Relaxed structures from a DFT study of Na on Zn's site at the Se core of the 30° Shockley partial in ZnSe (F-43m)

They can include metastable forms and reference structures, such as a clean host or a free molecule. Learned potentials proposed many of the starting structures, and made any amorphous part.

The defect in the dipole's cell (NaSe288Zn287, charge +2, net moment 1 μB), relaxed in r2SCAN:
576
Lattice="21.4935 -19.6491 0.9503 20.2659 19.6491 -1.1305 0 0 16.0278" pbc="T T T"
Se 11.007 9.388 -0.543
Zn 27.232 10.21 -0.525
Se 27.228 12.641 -0.491
Se 15.695 6.112 -0.388
Se 22.662 6.123 -0.353
Zn 18.007 6.924 -0.351
Zn 24.955 6.955 -0.414
Se 17.984 9.381 -0.381
Se 24.93 9.393 -0.433
Zn 13.332 10.192 -0.445
Zn 20.296 10.196 -0.378
Se 13.354 12.665 -0.439
Se 20.293 12.65 -0.355
Zn 15.683 13.466 -0.366
Zn 22.601 13.468 -0.387
Zn 22.725 3.679 -0.273
Se 22.608 15.92 -0.313
Zn 18.063 16.765 -0.268
Se 25.245 -0.424 -0.076
Zn 20.607 0.406 -0.099
Zn 27.49 0.463 -0.098
Se 16.166 -3.69 0.125
Zn 25.427 -2.882 0.113
Se 30.203 -3.624 0.227
Se 13.928 -6.982 0.335
Zn 30.185 -6.126 0.32
Zn 11.617 -2.899 0.273
Zn 9.31 -6.328 0.519
Se 9.375 -3.914 0.584
Zn 32.554 -2.913 0.571
Se 37.226 -3.717 0.659
Zn 4.64 -2.906 0.752
Se 39.69 -0.423 0.81
Se 32.771 -0.417 0.853
Zn 37.408 0.416 0.855
Se 4.567 -0.446 0.963
Zn 2.345 0.476 0.994
Se 37.582 2.864 1.056
Zn 5.122 3.676 1.197
Zn 33.085 3.792 1.201
Se 33.07 6.208 1.27
Zn 30.743 0.669 1.401
Se 9.936 2.791 1.445
Zn 7.511 6.922 1.406
Se 30.756 3.034 1.451
Se 12.194 6.109 1.526
Zn 28.414 7.016 1.458
Se 28.411 9.442 1.47
Zn 26.067 13.459 1.521
Zn 12.258 3.647 1.577
Se 26.133 6.154 1.587
Zn 14.517 6.921 1.603
Zn 21.493 6.941 1.649
Se 14.502 9.385 1.568
Se 21.464 9.39 1.623
Zn 16.823 10.194 1.619
Zn 23.769 10.209 1.578
Se 16.836 12.655 1.638
Se 23.761 12.656 1.603
Se 16.954 2.855 1.709
Se 23.898 2.856 1.74
Zn 19.258 3.671 1.736
Zn 26.162 3.719 1.66
Se 19.189 6.121 1.659
Zn 19.154 13.474 1.656
Se 19.194 15.932 1.729
Zn 21.507 16.771 1.712
Zn 10.403 0.393 1.784
Se 8.097 -0.631 1.875
Se 14.848 -0.421 1.909
Se 21.781 -0.421 1.919
Se 28.708 -0.407 1.93
Zn 17.136 0.411 1.891
Zn 24.063 0.413 1.908
Se 24.239 -16.752 2.114
Zn 19.636 -15.94 2.131
Se 19.631 -3.683 2.077
Se 26.638 -3.673 2.138
Zn 15.006 -2.861 2.123
Zn 21.934 -2.871 2.07
Se 19.702 -13.492 2.203
Se 26.662 -13.516 2.233
Zn 22.024 -12.67 2.185
Se 22.043 -10.215 2.202
Zn 17.42 -9.393 2.239
Zn 24.364 -9.408 2.22
Se 17.389 -6.948 2.214
Se 24.356 -6.946 2.18
Zn 19.697 -6.133 2.165
Zn 26.674 -6.146 2.229
Zn 28.961 -2.894 2.186
Zn 15.127 -12.648 2.29
Se 29.017 -10.25 2.317
Se 15.109 -10.214 2.327
Se 31.353 -6.948 2.344
Zn 12.756 -6.166 2.335
Se 12.727 -3.727 2.281
Zn 31.339 -9.433 2.395
Zn 10.467 -9.425 2.491
Se 10.456 -6.995 2.549
Zn 33.689 -6.176 2.51
Zn 8.127 -3.075 2.49
Se 33.734 -3.696 2.577
Se 5.801 -3.743 2.716
Zn 36.085 -2.9 2.668
Se 36.238 -0.433 2.849
Zn 5.903 0.437 2.804
Zn 40.808 0.429 2.849
Zn 33.992 0.462 2.88
Se 1.323 -0.42 3.008
Zn 36.479 3.715 3.074
Se 6.334 2.822 3.191
Se 34.154 2.889 3.184
Zn 31.916 7.016 3.294
Zn 8.733 3.578 3.412
Se 8.684 6.064 3.414
Se 29.595 6.234 3.448
Zn 29.557 3.825 3.471
Zn 11.006 6.91 3.514
Se 11.008 9.388 3.464
Zn 27.244 10.256 3.481
Se 27.235 12.696 3.518
Se 13.456 2.852 3.63
Se 15.702 6.123 3.621
Zn 24.962 6.974 3.593
Se 17.995 9.392 3.625
Se 24.944 9.417 3.575
Zn 13.335 10.192 3.563
Zn 20.308 10.212 3.629
Se 13.356 12.664 3.569
Zn 15.685 13.466 3.643
Zn 22.629 13.495 3.62
Se 27.337 2.89 3.668
Zn 15.773 3.667 3.698
Zn 22.729 3.688 3.735
Se 22.67 6.134 3.655
Zn 18.017 6.935 3.656
Se 20.318 12.668 3.651
Se 22.674 15.951 3.689
Zn 18.067 16.76 3.745
Se 20.441 2.856 3.753
Se 11.361 -0.438 3.913
Se 18.314 -0.415 3.905
Se 25.247 -0.423 3.928
Zn 13.667 0.411 3.884
Zn 20.605 0.41 3.904
Zn 27.491 0.466 3.908
Se 20.765 -16.771 4.13
Zn 23.094 -15.934 4.122
Se 16.163 -3.684 4.129
Se 23.121 -3.684 4.087
Zn 18.459 -2.862 4.07
Zn 25.428 -2.88 4.12
Se 23.169 -13.484 4.19
Zn 18.568 -12.666 4.216
Zn 25.499 -12.678 4.222
Se 18.572 -10.218 4.237
Se 25.53 -10.216 4.229
Zn 20.887 -9.401 4.206
Se 20.866 -6.948 4.171
Se 27.863 -6.934 4.248
Zn 16.225 -6.131 4.217
Zn 23.178 -6.142 4.176
Se 30.204 -3.622 4.234
Zn 11.53 -2.88 4.244
Se 16.25 -13.493 4.281
Zn 13.95 -9.396 4.338
Zn 27.855 -9.409 4.299
Se 13.922 -6.958 4.332
Zn 30.186 -6.124 4.327
Se 11.637 -10.206 4.475
Zn 9.267 -6.107 4.53
Se 9.222 -3.644 4.572
Zn 32.555 -2.912 4.578
Se 37.229 -3.718 4.668
Zn 4.723 -2.87 4.763
Se 39.68 -0.429 4.842
Se 4.9 -0.412 4.87
Se 32.772 -0.416 4.862
Zn 37.403 0.418 4.874
Zn 2.589 0.426 4.955
Se 37.586 2.864 5.066
Zn 5.125 3.685 5.178
Zn 33.086 3.795 5.209
Se 33.072 6.211 5.279
Zn 30.744 0.671 5.409
Zn 7.508 6.94 5.379
Se 9.929 2.831 5.484
Se 30.758 3.036 5.458
Se 12.199 6.125 5.54
Zn 28.416 7.034 5.462
Se 28.413 9.463 5.473
Zn 26.086 13.508 5.541
Zn 12.252 3.666 5.6
Se 26.137 6.164 5.592
Zn 14.524 6.93 5.613
Se 14.509 9.394 5.575
Se 21.474 9.402 5.63
Zn 16.831 10.202 5.625
Zn 23.778 10.231 5.584
Se 16.849 12.664 5.644
Se 23.781 12.68 5.613
Se 16.962 2.859 5.723
Se 23.902 2.86 5.746
Zn 19.266 3.676 5.746
Zn 26.164 3.728 5.665
Se 19.194 6.128 5.667
Zn 21.498 6.951 5.656
Zn 19.17 13.485 5.66
Se 19.226 15.943 5.732
Zn 21.547 16.785 5.712
Se 14.84 -0.414 5.902
Se 21.787 -0.42 5.917
Se 28.708 -0.405 5.937
Zn 10.28 0.413 5.909
Zn 17.135 0.412 5.885
Zn 24.067 0.417 5.912
Se 24.273 -16.772 6.102
Zn 19.641 -15.942 6.145
Se 19.632 -3.683 6.08
Se 26.638 -3.67 6.145
Zn 14.98 -2.86 6.114
Zn 21.935 -2.871 6.076
Se 19.704 -13.493 6.213
Se 26.666 -13.504 6.215
Zn 22.024 -12.667 6.198
Se 22.045 -10.214 6.211
Zn 17.423 -9.394 6.245
Zn 24.365 -9.407 6.229
Se 17.391 -6.949 6.215
Se 24.357 -6.945 6.189
Zn 19.699 -6.134 6.17
Zn 26.673 -6.142 6.237
Zn 28.961 -2.892 6.193
Zn 15.128 -12.644 6.295
Se 15.111 -10.21 6.327
Se 29.018 -10.236 6.31
Zn 12.747 -6.13 6.327
Se 12.685 -3.688 6.252
Zn 31.342 -9.429 6.403
Se 31.355 -6.945 6.35
Zn 10.458 -9.373 6.475
Se 10.435 -6.933 6.508
Zn 33.691 -6.175 6.518
Se 33.735 -3.695 6.584
Zn 36.088 -2.901 6.675
Zn 8.129 -2.835 6.676
Se 5.839 -3.695 6.752
Zn 40.891 0.42 6.829
Se 8.211 -0.41 6.917
Se 36.235 -0.435 6.861
Zn 5.979 0.491 6.922
Zn 33.991 0.463 6.889
Se 1.432 -0.406 6.962
Zn 36.482 3.716 7.081
Se 6.284 2.914 7.201
Se 34.157 2.888 7.189
Zn 31.911 7.035 7.292
Zn 8.664 3.689 7.4
Se 8.669 6.147 7.402
Zn 29.558 3.83 7.475
Se 29.594 6.24 7.451
Zn 11.01 6.921 7.531
Se 11.013 9.398 7.473
Zn 27.24 10.258 7.489
Se 27.238 12.694 7.529
Se 13.465 2.862 7.635
Se 15.703 6.131 7.631
Zn 24.962 6.977 7.599
Se 17.997 9.396 7.632
Se 24.942 9.419 7.581
Zn 13.339 10.197 7.572
Zn 20.31 10.216 7.635
Se 13.361 12.669 7.575
Zn 15.691 13.47 7.647
Zn 22.634 13.502 7.628
Se 27.337 2.893 7.673
Zn 15.78 3.678 7.71
Zn 22.732 3.69 7.741
Se 22.671 6.136 7.661
Zn 18.018 6.941 7.664
Se 20.322 12.671 7.658
Se 22.68 15.955 7.703
Zn 18.081 16.766 7.742
Se 20.445 2.857 7.761
Se 18.329 -0.416 7.893
Se 25.246 -0.422 7.934
Zn 13.732 0.437 7.916
Zn 20.617 0.41 7.903
Zn 27.49 0.467 7.914
Se 11.477 -0.43 7.984
Se 20.789 -16.776 8.131
Zn 23.12 -15.948 8.117
Se 16.153 -3.689 8.115
Se 23.121 -3.683 8.093
Zn 18.452 -2.864 8.068
Zn 25.429 -2.879 8.128
Se 23.182 -13.493 8.191
Zn 18.57 -12.665 8.225
Zn 25.511 -12.685 8.224
Se 18.573 -10.217 8.244
Se 25.533 -10.22 8.235
Zn 20.889 -9.401 8.216
Se 20.866 -6.947 8.179
Zn 16.221 -6.134 8.214
Zn 23.179 -6.142 8.184
Se 30.203 -3.621 8.24
Se 16.252 -13.492 8.286
Zn 13.945 -9.395 8.332
Zn 27.856 -9.408 8.301
Se 13.915 -6.957 8.314
Se 27.863 -6.932 8.254
Zn 30.186 -6.121 8.333
Zn 11.539 -2.858 8.271
Se 11.623 -10.183 8.463
Zn 9.286 -6.152 8.547
Se 9.274 -3.721 8.623
Zn 32.554 -2.911 8.584
Se 37.24 -3.714 8.672
Zn 4.725 -2.843 8.78
Se 39.716 -0.422 8.82
Se 4.867 -0.39 8.931
Se 32.767 -0.416 8.867
Zn 37.43 0.417 8.868
Zn 2.578 0.437 8.99
Zn 9.399 0.376 9.06
Se 37.595 2.865 9.07
Zn 5.117 3.702 9.218
Zn 33.084 3.794 9.21
Se 33.07 6.21 9.272
Zn 30.739 0.671 9.412
Se 9.809 2.817 9.397
Zn 7.503 6.965 9.397
Se 30.756 3.036 9.461
Se 12.171 6.068 9.546
Zn 28.415 7.026 9.468
Se 28.411 9.453 9.476
Zn 26.084 13.502 9.548
Zn 12.185 3.576 9.595
Se 26.136 6.16 9.597
Zn 14.492 6.902 9.622
Se 14.499 9.374 9.582
Se 21.472 9.401 9.637
Zn 16.819 10.191 9.632
Zn 23.776 10.228 9.593
Se 23.778 12.676 9.623
Se 16.968 2.86 9.73
Zn 26.164 3.724 9.672
Se 19.195 6.13 9.673
Zn 21.499 6.951 9.663
Se 16.842 12.655 9.65
Zn 19.161 13.479 9.665
Se 19.215 15.938 9.738
Zn 21.534 16.778 9.716
Se 23.902 2.858 9.753
Zn 19.269 3.68 9.754
Se 14.932 -0.438 9.883
Se 21.784 -0.42 9.926
Se 28.705 -0.406 9.943
Zn 17.2 0.418 9.891
Zn 24.065 0.414 9.92
Se 24.266 -16.762 10.122
Zn 19.653 -15.946 10.144
Se 19.628 -3.682 10.08
Zn 14.991 -2.885 10.121
Zn 21.932 -2.871 10.08
Se 19.711 -13.495 10.218
Se 26.664 -13.488 10.237
Zn 22.034 -12.675 10.201
Se 22.048 -10.219 10.218
Zn 17.42 -9.392 10.248
Zn 24.37 -9.412 10.237
Se 17.386 -6.947 10.216
Se 24.357 -6.948 10.197
Zn 19.695 -6.133 10.175
Zn 26.675 -6.147 10.247
Se 26.638 -3.673 10.153
Zn 28.96 -2.893 10.2
Zn 15.127 -12.644 10.297
Se 15.107 -10.21 10.323
Se 29.016 -10.216 10.319
Zn 12.754 -6.165 10.327
Se 12.708 -3.733 10.252
Zn 31.343 -9.421 10.411
Se 31.356 -6.937 10.356
Zn 10.458 -9.389 10.488
Se 10.44 -6.955 10.537
Zn 33.692 -6.171 10.522
Se 33.737 -3.692 10.589
Zn 8.147 -2.855 10.656
Zn 36.089 -2.898 10.676
Se 5.846 -3.704 10.761
Zn 40.875 0.422 10.838
Se 36.238 -0.431 10.851
Zn 6.088 0.419 10.94
Zn 33.993 0.465 10.888
Se 8.328 -0.48 11.02
Se 1.409 -0.412 10.975
Zn 36.481 3.718 11.082
Se 6.288 2.87 11.215
Se 34.155 2.891 11.193
Zn 31.915 7.007 11.294
Zn 8.661 3.659 11.407
Se 8.664 6.137 11.398
Zn 29.556 3.821 11.481
Se 29.593 6.229 11.456
Zn 11.002 6.914 11.53
Se 11.011 9.395 11.475
Zn 27.242 10.238 11.493
Se 27.235 12.674 11.534
Se 13.436 2.816 11.631
Se 15.693 6.115 11.634
Zn 24.96 6.967 11.605
Se 17.988 9.386 11.638
Se 24.94 9.408 11.587
Zn 13.335 10.194 11.576
Zn 20.3 10.207 11.64
Se 13.356 12.667 11.58
Zn 22.619 13.492 11.631
Se 27.335 2.887 11.68
Zn 15.742 3.658 11.703
Zn 22.731 3.685 11.749
Se 22.668 6.13 11.667
Zn 18.007 6.929 11.667
Se 20.308 12.663 11.664
Zn 15.685 13.467 11.652
Se 22.658 15.946 11.711
Zn 18.065 16.761 11.745
Zn 13.788 0.379 11.848
Se 20.444 2.854 11.769
Se 18.335 -0.417 11.921
Se 25.243 -0.425 11.943
Zn 20.621 0.409 11.919
Zn 27.488 0.463 11.922
Se 20.783 -16.775 12.143
Zn 23.114 -15.946 12.131
Se 16.167 -3.694 12.127
Se 23.117 -3.685 12.099
Zn 18.461 -2.866 12.077
Zn 25.426 -2.883 12.135
Se 23.182 -13.492 12.205
Zn 18.568 -12.664 12.226
Zn 25.513 -12.682 12.245
Se 18.569 -10.216 12.249
Se 25.534 -10.219 12.25
Zn 20.886 -9.401 12.218
Se 20.861 -6.947 12.184
Zn 16.224 -6.14 12.224
Zn 23.176 -6.144 12.19
Se 30.204 -3.62 12.247
Se 11.648 -0.601 12.173
Se 16.249 -13.489 12.29
Zn 13.952 -9.41 12.338
Zn 27.86 -9.414 12.322
Se 13.924 -6.976 12.321
Se 27.864 -6.936 12.266
Zn 30.187 -6.121 12.342
Zn 11.626 -2.98 12.331
Se 11.636 -10.218 12.458
Zn 9.278 -6.152 12.568
Zn 32.556 -2.91 12.59
Se 9.272 -3.714 12.669
Se 37.228 -3.717 12.677
Zn 4.708 -2.875 12.774
Se 39.684 -0.426 12.814
Se 4.868 -0.417 12.942
Se 32.772 -0.415 12.871
Zn 37.406 0.42 12.869
Zn 2.566 0.428 12.99
Se 37.585 2.866 13.076
Zn 5.121 3.676 13.219
Zn 33.085 3.792 13.219
Se 33.068 6.208 13.286
Zn 30.742 0.668 13.418
Se 9.864 2.946 13.409
Zn 7.522 6.92 13.415
Se 30.756 3.033 13.469
Se 12.2 6.114 13.545
Zn 28.412 7.009 13.474
Se 28.408 9.433 13.483
Zn 26.046 13.417 13.549
Na 9.571 0.257 13.645
Zn 12.193 3.631 13.595
Se 26.131 6.15 13.605
Zn 14.512 6.925 13.626
Se 14.504 9.39 13.588
Se 21.454 9.381 13.642
Zn 16.824 10.196 13.639
Zn 23.759 10.193 13.597
Se 23.739 12.635 13.628
Se 16.952 2.852 13.727
Zn 26.162 3.716 13.679
Se 19.183 6.118 13.678
Zn 21.487 6.934 13.668
Se 16.836 12.657 13.657
Zn 19.154 13.476 13.671
Se 19.192 15.934 13.744
Zn 21.505 16.777 13.719
Se 23.899 2.853 13.761
Zn 19.254 3.669 13.756
Se 14.894 -0.437 13.93
Se 21.783 -0.422 13.942
Zn 17.172 0.412 13.909
Zn 24.064 0.411 13.93
Se 28.707 -0.407 13.951
Se 24.262 -16.773 14.135
Zn 19.642 -15.941 14.15
Se 19.628 -3.683 14.094
Zn 15.018 -2.879 14.132
Zn 21.932 -2.873 14.089
Se 19.705 -13.492 14.223
Zn 22.027 -12.669 14.205
Se 22.044 -10.214 14.223
Zn 24.367 -9.41 14.246
Se 17.384 -6.948 14.231
Se 24.356 -6.947 14.204
Zn 19.693 -6.134 14.184
Se 26.638 -3.674 14.16
Zn 28.96 -2.894 14.208
Se 26.671 -13.512 14.251
Zn 15.125 -12.646 14.306
Se 15.104 -10.212 14.339
Se 29.02 -10.248 14.335
Zn 17.417 -9.393 14.258
Zn 26.674 -6.147 14.255
Se 12.764 -3.796 14.314
Zn 31.341 -9.431 14.416
Se 31.354 -6.946 14.364
Zn 12.777 -6.22 14.354
Zn 10.467 -9.451 14.479
Se 10.466 -7.027 14.509
Zn 33.689 -6.175 14.53
Se 33.734 -3.695 14.597
Zn 36.085 -2.9 14.685
Se 5.753 -3.796 14.77
Zn 8.08 -3.137 14.76
Zn 40.825 0.426 14.827
Se 36.237 -0.433 14.863
Zn 33.991 0.463 14.898
Se 1.347 -0.411 14.957
Zn 5.733 0.439 15.068
Zn 36.477 3.717 15.092
Se 6.282 2.834 15.233
Se 34.153 2.889 15.202
Zn 31.914 7.013 15.311
Zn 8.7 3.612 15.391
Se 7.831 -0.735 15.536
Zn 29.557 3.82 15.49
Se 8.668 6.095 15.453
Se 29.593 6.229 15.467
Zn 11.003 6.906 15.526
Se 13.441 2.821 15.631
Se 27.335 2.887 15.689
Zn 15.746 3.651 15.711
Se 20.436 2.851 15.773
Se 11.445 -0.542 15.868
Se 18.317 -0.418 15.936
Zn 13.667 0.366 15.898
Se 20.769 -16.774 16.148
Zn 23.099 -15.937 16.131
Se 23.118 -3.684 16.108
Zn 18.461 -2.865 16.092
Se 23.176 -13.486 16.207
Zn 18.565 -12.664 16.234
Zn 25.512 -12.69 16.247
Zn 20.884 -9.4 16.226
Se 20.862 -6.947 16.192
Zn 16.226 -6.136 16.24
Zn 23.175 -6.142 16.197
Se 16.247 -13.49 16.299
Se 18.568 -10.216 16.257
Se 25.533 -10.225 16.255
Zn 27.861 -9.423 16.325
Se 27.864 -6.943 16.272
Zn 13.949 -9.417 16.36
Se 11.628 -10.21 16.487
